First-principles data

[HSE06] Mg₆FeO₈ [Fm-3m, cubic]: high-frequency dielectric constant = 3.42, index of refraction = 1.85, Δn = 0.000, below-bandgap Fresnel reflectance = 0.089, electronic contribution to the polarizability = 15.5 Å³ per formula unit
[r²SCAN and r²SCAN+rVV10] SrLaAuSe₂S [Cmcm, orthorhombic]: high-frequency dielectric constant = 7.17, index of refraction = 2.68, Δn = 0.134, below-bandgap Fresnel reflectance = 0.208, electronic contribution to the polarizability = 24.7 Å³ per formula unit, highest polar longitudinal optical phonon frequency = 249 cm⁻¹